tetragonal BiNi2ScY4 in I4/mcm (metal: Ca) was studied in r²SCAN, where its reduction limit against Ca equals 0.13 V and its capacity for Ca of the first step of reduction equals 102 mAh/g.